First-principles data

fcc Ir Σ3(112)[1-10] symmetric tilt GB with P solute, interstitial occupancy, solute areal density of 5.52×10¹⁴ cm⁻² by PBEsol + Landauer transport (remark: the same calculation in r2SCAN missed its lab check on pure metals' clean boundaries; the solute changed the boundary's structure; may not be converged) -> excess specific resistance relative to the clean boundary 0.071 fΩ m², ASR (area-specific resistance) 0.634 fΩ m², average reflection probability R 56.0 %, Landauer G/A 0.8843 ×10¹⁵ S/m²
bcc Mo Σ3(110) twist GB with S solute, Mo-site substitution, solute areal density 1.19 nm⁻² by PBEsol + Landauer transport (remark: the same calculation in r2SCAN missed its lab check on pure metals' clean boundaries; may not be converged) -> excess specific resistance relative to the clean boundary 0.168 fΩ m², ASR (area-specific resistance) 0.909 fΩ m², average reflection probability R 52.1 %, Landauer G/A 0.5733 ×10¹⁵ S/m²
interstitial O at the asymmetric 104° grain boundary (2 -3 5)/(-1 0 -1) in MnP-type NiSi, site ranked 80 of 156 from the most stable by a learned potential, 0.79 solute atoms per nm² by LAK + Landauer transport (remark: the same calculation in r2SCAN missed its lab check on pure metals' clean boundaries; may depend on the cell's size; may not be converged) -> excess specific resistance relative to the clean boundary 0.19 fΩ m², ASR (area-specific resistance) 2.20 fΩ m², electron reflection coefficient R (mean), (2 -3 5) side incidence 55.2 %, electron reflection coefficient R (mean), (-1 0 -1) side incidence 58.3 %, Landauer G/A 0.2575 ×10¹⁵ S/m²
C_i at the asymmetric 86° GB (8 -9 1 5)/(4 -3 -1 -15), hcp Ru, site no. 1 of 84 in order of increasing energy from a machine-learning potential, 0.97 solutes per nm² by r²SCAN + Landauer transport (remark: this method missed its lab check on pure metals' clean boundaries) -> excess specific resistance relative to the clean boundary 0.010 fΩ m², ASR (area-specific resistance) 0.824 fΩ m², electron reflection coefficient R (mean), (8 -9 1 5) side incidence 54.5 %, electron reflection coefficient R (mean), (4 -3 -1 -15) side incidence 60.4 %, Landauer G/A 0.6976 ×10¹⁵ S/m²
interstitial B at the Σ9 (221)[1-10] symmetric tilt grain boundary in fluorite CoSi2, 2.36 solute atoms per nm² by r²SCAN + Landauer transport (remark: this method missed its lab check on pure metals' clean boundaries; the solute changed the boundary's structure; may not be converged) -> excess specific resistance relative to the clean boundary 0.030 fΩ m², ASR (area-specific resistance) 2.01 fΩ m², average reflection probability R 62.0 %, Landauer G/A 0.3087 ×10¹⁵ S/m²
S substituting for Sc at the Σ3 (112)[1-10] symmetric tilt grain boundary in L12 Al3Sc, solute coverage of 0.61 nm⁻² by LAK + Landauer transport (remark: the same calculation in r2SCAN missed its lab check on pure metals' clean boundaries; may not be converged) -> excess specific resistance relative to the clean boundary 0.070 fΩ m², ASR (area-specific resistance) 1.84 fΩ m², average reflection probability R 50.9 %, Landauer G/A 0.2760 ×10¹⁵ S/m²
H at the Σ17 (410)[001] symmetric tilt grain boundary in fcc Cu, interstitial, 1.26 solute atoms per nm² by LAK + Landauer transport (remark: the same calculation in r2SCAN missed its lab check on pure metals' clean boundaries; may not be converged) -> excess specific resistance relative to the clean boundary 0.024 fΩ m², ASR (area-specific resistance) 0.158 fΩ m², average reflection probability R 15.1 %, Landauer G/A 0.9606 ×10¹⁵ S/m²
Si substituting for Ni at the Σ7 (321)[-111] symmetric tilt grain boundary in CsCl-type NiAl, 1.09 solute atoms per nm² by PBEsol + Landauer transport (remark: the same calculation in r2SCAN missed its lab check on pure metals' clean boundaries; may not be converged) -> excess specific resistance relative to the clean boundary 0.121 fΩ m², ASR (area-specific resistance) 0.830 fΩ m², average reflection probability R 46.5 %, Landauer G/A 0.5604 ×10¹⁵ S/m²
Co substituting for Cu at the (211) twin boundary in θ-CuAl2, 2.71 solute atoms per nm² by LAK + Landauer transport (remark: the same calculation in r2SCAN missed its lab check on pure metals' clean boundaries; may include another fault beside the boundary; may not be converged) -> excess specific resistance relative to the clean boundary 0.111 fΩ m², ASR (area-specific resistance) 1.06 fΩ m², average reflection probability R 49.7 %, Landauer G/A 0.4692 ×10¹⁵ S/m²
RuAl (CsCl structure) Σ3 (112)[1-10] STGB containing Ag substituted for Ru, solute coverage of 2.29 nm⁻² by LAK + Landauer transport (remark: the same calculation in r2SCAN missed its lab check on pure metals' clean boundaries; the solute hardly binds there; the solute's site lies off the boundary plane; may not be converged) -> excess specific resistance relative to the clean boundary 0.156 fΩ m², ASR (area-specific resistance) 0.853 fΩ m², average reflection probability R 53.8 %, Landauer G/A 0.6304 ×10¹⁵ S/m²
fcc Rh Σ5 (310)[001] symmetric tilt grain boundary with B segregant, interstitial occupancy, solute areal density of 4.38×10¹⁴ cm⁻² by LAK + Landauer transport (remark: the same calculation in r2SCAN missed its lab check on pure metals' clean boundaries; may not be converged) -> excess specific resistance relative to the clean boundary 0.027 fΩ m², ASR (area-specific resistance) 0.529 fΩ m², average reflection probability R 55.8 %, Landauer G/A 1.053 ×10¹⁵ S/m²
Si at the symmetric Σ11 (113)[1-10] tilt GB in face-centered cubic Al, Al-site substitution, solute areal density 7.56 nm⁻² by PBEsol + Landauer transport (remark: the same calculation in r2SCAN missed its lab check on pure metals' clean boundaries; may not be converged) -> excess specific resistance relative to the clean boundary 0.045 fΩ m², ASR (area-specific resistance) 0.335 fΩ m², average reflection probability R 33.7 %, Landauer G/A 1.006 ×10¹⁵ S/m²
C-decorated Σ9 (114)[1-10] symmetric tilt grain boundary in bcc W, interstitial occupancy, solute areal density of 2.35×10¹⁴ cm⁻² by PBEsol + Landauer transport (remark: the same calculation in r2SCAN missed its lab check on pure metals' clean boundaries; the functionals differ widely on the added resistance; may not be converged) -> excess specific resistance relative to the clean boundary 0.090 fΩ m², ASR (area-specific resistance) 1.32 fΩ m², average reflection probability R 55.7 %, Landauer G/A 0.4220 ×10¹⁵ S/m²
S on Si sites of the (011) twin boundary in the C54 polymorph of TiSi2, 3.53 solute atoms per nm², axes named a < b < c by LAK + Landauer transport (remark: the same calculation in r2SCAN missed its lab check on pure metals' clean boundaries; the solute hardly binds there; the solute's site lies off the boundary plane; may not be converged) -> excess specific resistance relative to the clean boundary 0.582 fΩ m², ASR (area-specific resistance) 1.40 fΩ m², average reflection probability R 46.2 %, Landauer G/A 0.3310 ×10¹⁵ S/m²